Computed values

With r2SCAN with HSE06 band edges, we obtain for Si on P's site in Ca3Ge2P4 (space group P21/c) (site 4e at 0.49 0.2 0.77) an unpaired electron count at charge 0 of 1 and an unpaired electron count at charge -1 of 0.00.
With r²SCAN, we obtain for a (001)-oriented surface of orthorhombic barium silicide (terminated by Ba over 2 Si) an outward relaxation of surface Ba atoms relative to the slab center of -0.19 Å.
Calculations on the (112) surface of Y2NiPt3Ge4 (space group P-4m2) (ending in PtGe over Y2NiPtGe2) with r²SCAN yield a surface energy γ of 1.0 J m-2.
With HSE06, we obtain for a missing strontium atom in In2Sr2O5 (space group C2/m) (remark: further charges may be stable) a (+2/0) transition level above the valence band of 0.47 eV, a (+2/0) transition level below the conduction band of 2.56 eV, a (0/-2) transition level above the valence band of 0.91 eV and a (0/-2) transition level below the conduction band of 2.12 eV.
With r2SCAN+rVV10 with HSE06 band edges, we obtain for Eu on Ca's site in rock-salt CaSe (space group Fm-3m) an unpaired electron count at charge +1 of 6 and an unpaired electron count at charge 0 of 7.
With r²SCAN, we obtain for a (10-11)-oriented surface of Pt7Ca10Si3 (space group P63/mcm) (terminated by Ca over Pt, Ca, Ca and Ca) a workfunction of 2.8 eV.
With r²SCAN, we obtain for a (001)-oriented surface of Pd2V (space group Immm) (terminated by Pd over V) a magnetization integrated within the sphere around each topmost V atom of 1.82 μB.
With r²SCAN, we obtain for a (110)-oriented surface of SrAlO4B (space group Pccn) (terminated by O over O and Al, from the bulk band edges) an E_vac − E_CBM of 2.5 eV.